DFT results

Q: What does DFT (r2SCAN) give for AlAs2Ga4N3 (P1, no. 1) (remark: doubtful)?
A: The reciprocal of the direction-averaged inverse hole effective mass is 0.328 m0.

Q: What does DFT (r2SCAN) give for Ce2PdZnO6 (R-3) (remark: doubtful: the gap is so narrow that the bands may be inverted)?
A: The reciprocal of the direction-averaged inverse hole effective mass is 1.441 m0.

Task: estimate the DFT (LDA) result for Ge2O8TaY (I-4m2, no. 119).
Answer: reciprocal of the direction-averaged inverse hole effective mass 2.553 m0

Task: estimate the WC result for ordered Cd0.8Hg0.2Te (R3m, no. 160).
Answer: reciprocal of the direction-averaged inverse hole effective mass 0.110 m0

Task: estimate the hybrid DFT (HSE06) result for AlCuHg2SSe3 (Cm, no. 8).
Answer: reciprocal of the direction-averaged inverse hole effective mass 0.282 m0 and ΔE_mix vs. I-42m CuHg2AlS4 and I-42m CuHg2AlSe4 2.992 meV/atom

Task: estimate the MS2 result for CsKBrI (R3m) (remark: doubtful).
Answer: reciprocal of the direction-averaged inverse hole effective mass 1.746 m0

Task: estimate the DFT (LDA) result for HTaTe2 (R3m, no. 160) (remark: doubtful).
Answer: reciprocal of the direction-averaged inverse hole effective mass 0.372 m0

Task: estimate the DFT-PBEsol result for AsB5N3P (Imm2, no. 44) (remark: doubtful: the gap is so narrow that the bands may be inverted).
Answer: reciprocal of the direction-averaged inverse hole effective mass 0.234 m0

Q: What does DFT-PBEsol give for CsK2P2RbZn (R3m, no. 160)?
A: The reciprocal of the direction-averaged inverse hole effective mass is 1.425 m0, the isotropic shear modulus μ (Hill approximation) is 6.89 GPa, the Young's modulus (Voigt–Reuss–Hill average) is 18.17 GPa, the stiffness matrix element C11 is 28.44 GPa and the stiffness matrix element C12 is 10.06 GPa.

Task: estimate the DFT-PBEsol result for Cd2GeO10Si3 (P-1, no. 2) (remark: doubtful).
Answer: reciprocal of the direction-averaged inverse hole effective mass 4.068 m0

Q: What does r²SCAN+D3(BJ)-ATM give for Cu2S4SiSr (I-42m, no. 121)?
A: The reciprocal of the direction-averaged inverse hole effective mass is 0.692 m0.

Q: What does DFT (r2SCAN) give for FMgNSr (R3m, no. 160)?
A: The reciprocal of the direction-averaged inverse hole effective mass is 1.150 m0.

Q: What does DFT (LDA) give for KO5PZr (C2/c, no. 15) (remark: doubtful)?
A: The reciprocal of the direction-averaged inverse hole effective mass is 0.863 m0.

Q: What does hybrid DFT (HSE06) give for LiNaRb2S2 (C2, no. 5) (remark: doubtful)?
A: The reciprocal of the direction-averaged inverse hole effective mass is 1.232 m0.

Task: estimate the DFT (r2SCAN) result for AsNaO6Ti2 (C2/m, no. 12).
Answer: reciprocal of the direction-averaged inverse hole effective mass 1.382 m0

Task: estimate the DFT (r2SCAN) result for SiTe4Zn2 (I-42m, no. 121) (remark: doubtful).
Answer: reciprocal of the direction-averaged inverse hole effective mass 1.021 m0

Task: estimate the rVV10 result for Al4Br2ClIS4 (P1, no. 1) (remark: doubtful).
Answer: reciprocal of the direction-averaged inverse hole effective mass 1.330 m0

Task: estimate the r²SCAN+D4 result for BaBiO6SbSr (Cm, no. 8).
Answer: reciprocal of the direction-averaged inverse hole effective mass 0.889 m0 and Γ-point frequency of the computational cell's topmost phonon branch 684.3 cm-1

Q: What does WC give for Ba2GeO6Si (P21, no. 4)?
A: The reciprocal of the direction-averaged inverse hole effective mass is 4.591 m0.

Q: What does DFT (r2SCAN) give for HgMg2MnTe4 (P3m1, no. 156) (remark: not the ground state)?
A: The reciprocal of the direction-averaged inverse hole effective mass is 0.320 m0 and the maximum site-projected spin moment is 4.590 Bohr magnetons.

Q: What does SCAN give for Mg2STe3Zn2 (Pmm2, no. 25)?
A: The reciprocal of the direction-averaged inverse hole effective mass is 0.495 m0.

Task: estimate the DFT (LDA) result for Cd4MgSeTe4 (Imm2, no. 44).
Answer: reciprocal of the direction-averaged inverse hole effective mass 0.165 m0

Q: What does rev-vdW-DF2 give for Br4In3K (Cmmm, no. 65) (remark: doubtful)?
A: The reciprocal of the direction-averaged inverse hole effective mass is 0.286 m0.

Task: estimate the DFT (r2SCAN) result for BeGeN2 (I-42d).
Answer: reciprocal of the direction-averaged inverse hole effective mass 0.524 m0, isotropic shear modulus μ (Hill approximation) 153.4 GPa, Young's modulus (Voigt–Reuss–Hill average) 369.2 GPa, stiffness matrix element C11 333.6 GPa and stiffness matrix element C12 140.4 GPa

Q: What does LAK give for BeOsSn (I4mm)?
A: The reciprocal of the direction-averaged inverse hole effective mass is 0.188 m0.

Q: What does DFT (LDA) give for Mg2HgZnSe4 (I-42m)?
A: The reciprocal of the direction-averaged inverse hole effective mass is 0.269 m0, the isotropic shear modulus μ (Hill approximation) is 15.00 GPa, the Young's modulus (Voigt–Reuss–Hill average) is 41.51 GPa, the stiffness matrix element C11 is 76.45 GPa and the stiffness matrix element C12 is 58.29 GPa.

Task: estimate the DFT-PBEsol result for BaN2Zr (I-42d, no. 122).
Answer: reciprocal of the direction-averaged inverse hole effective mass 0.891 m0, isotropic shear modulus μ (Hill approximation) 27.77 GPa, Young's modulus (Voigt–Reuss–Hill average) 75.22 GPa, ΔE relative to P4/nmm 94.01 meV/atom and Poisson's ratio νH in the Hill approximation 0.354

Q: What does DFT (r2SCAN) give for BiF5Ge (C2/c, no. 15)?
A: The reciprocal of the direction-averaged inverse hole effective mass is 1.040 m0.

Task: estimate the DFT-PBEsol result for Mg2Nb2S7 (C2/m, no. 12).
Answer: reciprocal of the direction-averaged inverse hole effective mass 0.727 m0, isotropic shear modulus μ (Hill approximation) 14.12 GPa, Young's modulus (Voigt–Reuss–Hill average) 37.93 GPa, Poisson's ratio νH in the Hill approximation 0.343 and longitudinal wave velocity of the polycrystalline aggregate 4.540 km/s

Task: estimate the HLE17 result for F2O3Sr4 (C2/m, no. 12) (remark: doubtful).
Answer: reciprocal of the direction-averaged inverse hole effective mass 2.660 m0

Task: estimate the mBJ result for AgBa2LiSb2 (P-6m2, no. 187).
Answer: reciprocal of the direction-averaged inverse hole effective mass 0.164 m0

Task: estimate the DFT (r2SCAN) result for Ca2CsKP2 (P4mm, no. 99).
Answer: reciprocal of the direction-averaged inverse hole effective mass 0.836 m0